DFT results

the Ti5Mn4Cu (101) surface in No. 123 (film thickness 11.6 Å) was studied in DFT-r2SCAN (remark: doubtful), where its net magnetization equals 0.4 Bohr magnetons per atom.
the UTi2O6 (110) surface in No. 12 (film thickness 3.4 Å) was studied in DFT-HSE06, where its net magnetization equals 0.2 Bohr magnetons per atom.
the FeIr5 (010) surface in No. 8 (film thickness 4.1 Å) was studied in DFT-PBEsol, where its net magnetization equals 0.5 Bohr magnetons per atom.
the PuSbTe (100) surface in No. 129 (film thickness 6.4 Å) was studied in DFT-PBEsol, where its net magnetization equals 1.6 Bohr magnetons per atom.
An atomically thin sheet of TaMn2S6 in No. 12 (1-layer-thick film) was studied in r²SCAN+rVV10 (remark: doubtful: the k-mesh, or the interpolation on it, may be too coarse), where its net magnetization equals 0.6 Bohr magnetons per atom.
Within MVS, the (100) surface of CoPt2Ni in I4/mmm (9.4 Å film) is found to have a net magnetization of 1.0 Bohr magnetons per atom.
Within HSE12, the ZrMnP (010) surface in No. 62 (film thickness 5.4 Å) is found to have a net magnetization of 1.1 Bohr magnetons per atom.
Ru3Co2Cu in No. 38 was studied in DFT (LDA), where its net magnetization equals 0.4 Bohr magnetons per atom.
A (100)-oriented slab of Fe2Pd3Ni (approximately 12 Å in thickness, {112}-oriented in the parent tetragonal frame, manganese in place of the outermost iron) was studied in DFT-PBEsol, where its net magnetization equals 1.4 Bohr magnetons per atom.
Mn2NiO8 in No. 147 was studied in DFT-r2SCAN, where its net magnetization equals 0.2 Bohr magnetons per atom.
Within DFT-r2SCAN, a (001)-oriented slab of Cr2Rh5 (approximately 10 Å in thickness, {11-23}-oriented in the parent hexagonal frame, gold in place of the outermost rhodium) (remark: doubtful) is found to have a net magnetization of 0.6 Bohr magnetons per atom.
the CrIr2Rh (100) surface in No. 119 (film thickness 3.8 Å) was studied in DFT-r2SCAN (remark: doubtful), where its net magnetization equals 0.7 Bohr magnetons per atom.
Within DFT-PBEsol, Pb2TaRuO6 in No. 148 is found to have a net magnetization of 0.1 Bohr magnetons per atom.
Within DFT-r2SCAN, Co5Pt4 in No. 139 is found to have a net magnetization of 1.3 Bohr magnetons per atom.
Within HISS, Mn2Co3Si in No. 65 is found to have a net magnetization of 1.7 Bohr magnetons per atom.
CrPS3Te in No. 12 was studied in rVV10, where its net magnetization equals 0.5 Bohr magnetons per atom.
Within DFT-r2SCAN, Ta2RuCo2Ni3 in No. 38 is found to have a net magnetization of 0.2 Bohr magnetons per atom.
The (11-20) surface of ErTlSe2 in R-3m (4.1 Å film) was studied in DFT-PBEsol (remark: doubtful: the smearing may have much effect on the result), where its net magnetization equals 0.7 Bohr magnetons per atom.
A (100)-oriented slab of Co3Si (t ≈ 8 Å, outermost Co atoms replaced with Ni) was studied in DFT-r2SCAN, where its net magnetization equals 0.8 Bohr magnetons per atom.
the DyCuSi (11-20) surface in No. 194 (film thickness 6.1 Å) was studied in DFT-PBEsol, where its net magnetization equals 1.6 Bohr magnetons per atom.
the TlCrVI6 (11-20) surface in No. 149 (film thickness 3.5 Å) was studied in LDA+U+SOC, where its net magnetization equals 0.7 Bohr magnetons per atom.
The (11-20) surface of NiCu5 in P-3m1 (3.8 Å film) was studied in WC, where its net magnetization equals 0.1 Bohr magnetons per atom.
Ni2MnGa in No. 139 was studied in r²SCAN-L, where its net magnetization equals 1.0 Bohr magnetons per atom. In experiments on Ni2MnGa (Fm-3m), the saturation moment per atom is 1.05 μB.
MgCd2CuO4 in No. 65 was studied in PBEsol+SOC, where its net magnetization equals 0.1 Bohr magnetons per atom.